dimerized Si(100)-(2×1) with one terminal Si-H bond per dimer atom, etch step (*Si)2(*SiH)CH + H(g) → (*Si)(*SiH)CH2 + *Si• (H• breaking the C-Si back bond, from the C side; C in place of the reacting Si atom), 1.18 nm² cell; HSE06-D3(BJ)//r2SCAN+rVV10 (remark: not checked against measurements); reaction energy (from the separated reactants to the product) -1.62 eV
O at an interstitial site in a-InGaZnO4, charge 0, as a peroxide ion, with O bonded to Ga at 1.87 Å, Zn at 2.24 Å, and O bonded to Zn at 2.02 Å, Zn at 2.17 Å, In at 2.31 Å; r²SCAN (remark: a learned potential made the glass); O-O bond length 1.473 Å; highest harmonic wavenumber of the defect's atoms, with the host held 895 cm-1; mean Bader charge of that O -0.70 e
Al3As4In (P-43m), Ru interstitial defect, an ordered alloy, with the pure elements as reservoirs; r2SCAN with HSE06 band edges (remark: a lower state may be missing; not checked against measurements); formation energy with Fermi level in mid gap 2.43 eV; most stable charge with Fermi level in mid gap 0.00 e
wurtzite AlN with 16.7% Mg and 16.7% Hf on the cation sublattice, (0001) film at -2% biaxial strain, one quasi-random Al32Mg8Hf8N48 cell, uniform polarization reversal through the layered hexagonal structure; HSE06 on r2SCAN+rVV10 geometries; calculated band gap (at the transition state) 2.02 eV
Ga2O3 (amorphous), interstitial H (charge +1); r²SCAN (remark: not checked against measurements; a learned potential made the glass; with the core hole its sign may differ; some sites include a lasting rearrangement of the glass); scatter (1σ) of the initial-state O 1s binding-energy shift (among 31 sites, each averaged over the O other than a hydroxyl's within 4 Å of the defect, relative to the same atoms without it) 0.07 eV
EtOH adsorbed on fluorinated MgO(111), with 13.1 bridging F per nm², coverage 1.09 per nm², intact; r2SCAN+rVV10 (remark: not checked against measurements); adsorption energy (negative if bound) -0.26 eV
ruthenium dioxide (RuO2) (P42/mnm), B diffusing interstitially, in the fastest direction, along [001]; r2SCAN + harmonic transition-state theory (remark: not checked against measurements; run without spin, though r2SCAN would give the crystal moments); log10 of the diffusivity in m²/s (100 °C) -24.3; log10 of the diffusivity in m²/s (400 °C) -16.2; log10 of the diffusivity in m²/s (800 °C) -12.4; activation energy of diffusion (Arrhenius slope at 400 °C) 1.36 eV; log10 of the diffusion prefactor D0 in m²/s (400 °C) -6.0
an extra Co atom in hydrogenated amorphous silicon carbonitride (SiCN:H) with 21% H, charge -1, mean over cells' lowest sites; r²SCAN (remark: the glass is a bond-switching model; the guest binds to a flaw of the glass in some cells); Bader charge of Co 0.03 e; net spin moment 1 μB